monoclinic CuGaSeS (space group Cc) by GW (G0W0@r2SCAN) => VBM quasiparticle weight Z 0.71, spectral weight of the quasiparticle peak at the CBM 0.78
monoclinic NbS3 (space group P2_1/m) by r2SCAN+rVV10 => average Bader volume of Nb 11.6 Å3, average Bader volume of S 20.4 Å3
Fr3La(AsO4)2 (space group P-3m1) by r2SCAN => valence-band hole effective mass within the ab plane 11 mₑ, hole effective mass along the c axis 26 mₑ
monoclinic RhAuSb4 (space group P2_1/c) by r2SCAN => maximum ρλ over the transport axes 56.2 ×10⁻¹⁶ Ω m²
orthorhombic Ba2CrSe3 (space group Pnma) by r2SCAN+rVV10 => E_f -1.77 eV atom⁻¹
cubic ErCu3Fe4O12 (space group Im-3) by r2SCAN+U => mean Bader charge on erbium atoms 2.24 e, mean Bader charge on copper atoms 1.27 e, mean Bader charge on iron atoms 1.93 e, mean Bader charge on oxygen atoms -1.15 e
orthorhombic In2WO6 (space group P2_12_12_1) by r2SCAN => E_f -2.04 eV atom⁻¹
tetragonal Ca2RhIr3Ge4 (space group P-4m2) by r2SCAN => ω_p 3.90 eV, square root of the mean-square Fermi velocity 5.03 ×10⁵ m/s, bulk resistivity × electron mean free path 17.6 ×10⁻¹⁶ Ω m², ħω_p,min 1.92 eV, maximum plasma energy ħω_p 4.58 eV, ρλ product along the best axis 13.0 ×10⁻¹⁶ Ω m²
Sr4InP (space group C2/c) by r2SCAN => P(E_F) -81 %
monoclinic TlCu(SeO4)(OH) (space group P2_1/m) by r2SCAN => shear modulus 14.7 GPa, Young's modulus (Y) 38.3 GPa, Poisson ratio 0.30, calculated density 5.75 g/cm3, bulk modulus −V(∂P/∂V) 29.0 GPa, Ranganathan–Ostoja-Starzewski anisotropy index 1.8
tetragonal Zr3NbPd12 (space group P4/mmm) by r2SCAN => Zr 4d projected DOS at the Fermi level (states/eV per Zr atom) 0.39, Nb 4d projected DOS at the Fermi level (states/eV per Nb atom) 2.79, Pd 4d projected DOS at the Fermi level (states/eV per Pd atom) 0.12
tetragonal BaSr2Ca2 (space group P4/mbm) by r2SCAN => maximum ρλ over the transport axes 74.1 ×10⁻¹⁶ Ω m², current spin polarization -2 %
orthorhombic AlCrS3 (space group Cmc2_1) by r2SCAN+rVV10 => spin splitting between the valence band edges 0.09 eV, absolute difference between majority- and minority-spin CBM energies 0.65 eV
tetragonal Fe2TiGa (space group P4/mmm) by r2SCAN => E_f -0.20 eV atom⁻¹
tetragonal Pt2PdSn (space group P4/mmm) by r2SCAN => average Bader volume of Pt 17.8 Å3, average Bader volume of Pd 15.1 Å3, average Bader volume of Sn 14.1 Å3
orthorhombic SrPaS3 (space group Pnma) by r2SCAN => electron effective mass m* 12.00 mₑ
triclinic C14H18F6N2O2 (space group P-1) by r2SCAN+rVV10 => d_NN(C–H) 1.09 Å, d_NN(C–O) 1.22 Å, d_NN(C–F) 1.33 Å, d_NN(C–N) 1.34 Å
LaNi3Ga (space group Imma) by r2SCAN => absolute value of eQV_zz/h at the gallium nucleus 40.3 MHz, highest ν_NQR(Ga) 20.6 MHz
orthorhombic Sc4MgSb5 (space group Immm) by r2SCAN+rVV10 => interband ε_2 at 3 eV 13, interband ε_2 at 5 eV 8.1
orthorhombic BiPtCr2O8 (space group Cmmm) by r2SCAN+U => E_f -1.48 eV atom⁻¹
orthorhombic Sr3Ag4Zn4 (space group Immm) by r2SCAN => intensity reflection coefficient at 450 nm 72 %, intensity reflection coefficient at 550 nm 71 %, intensity reflection coefficient at 633 nm 73 %, intensity reflection coefficient at 650 nm 74 %
cubic Zr4Zn2C (space group Fd-3m) by r2SCAN => atomic volume 17.7 Å³/atom
tetragonal Zn2GaSn (space group I-42d) by r2SCAN => electric field gradient V_zz at Zn -5.33 ×10²¹ V/m², asymmetry parameter η of the Zn EFG tensor 0.27, absolute value of eQV_zz/h at the zinc nucleus 15.7 MHz, highest ν_NQR(Zn) 4.65 MHz, electric field gradient V_zz at Ga -11.7 ×10²¹ V/m², asymmetry parameter η of the Ga EFG tensor 0.00
tetragonal La2Au3Zn4Sn (space group P-4m2) by r2SCAN => hyperbolic spectral bandwidth Δ(ħω) 0.00 eV, mean interband ε″ (800–2500 nm) 36
cubic Sr2BiNbO6 (space group Pn-3) by r2SCAN shifted to the HSE06 gap + SOC => direct-transition absorption coefficient α(589 nm) 0.00 per μm, theoretical maximum power conversion efficiency of a 0.5 μm thick solar cell from direct absorption 7.1 %
ScZr2Co3 (space group P-3m1) by r2SCAN => d ln M/d ln V 1.55, bulk modulus −V(∂P/∂V) 126 GPa
orthorhombic MnCuP (space group Pnma) by r2SCAN => electric field gradient V_zz at Mn -1.54 ×10²¹ V/m², asymmetry parameter η of the Mn EFG tensor 0.28, absolute value of eQV_zz/h at the manganese nucleus 12.3 MHz, highest ν_NQR(Mn) 3.64 MHz, electric field gradient V_zz at Cu -0.75 ×10²¹ V/m², asymmetry parameter η of the Cu EFG tensor 0.11
C16H20O2P2 (space group P21/c) by r2SCAN+rVV10 => E_f -0.13 eV atom⁻¹
monoclinic YIn2SnSe4 (space group P2/m) by r2SCAN+rVV10 => ω_p 2.50 eV, square root of the mean-square Fermi velocity 4.59 ×10⁵ m/s, bulk resistivity × electron mean free path 39.7 ×10⁻¹⁶ Ω m², ħω_p,min 1.35 eV, maximum plasma energy ħω_p 3.01 eV, ρλ product along the best axis 28.8 ×10⁻¹⁶ Ω m²
CuVS2 (space group P63/mmc) by HSE06 => theoretical minimum vertical gap between the valence and conduction bands 0.61 eV
Cr2GeC (space group R-3m) by r2SCAN => average Bader volume of Cr 9.4 Å3, average Bader volume of Ge 19.0 Å3, average Bader volume of C 10.4 Å3
TaCo2Rh (space group P4/mmm) by r2SCAN => average Bader volume of Ta 12.4 Å3, average Bader volume of Co 11.7 Å3, average Bader volume of Rh 15.9 Å3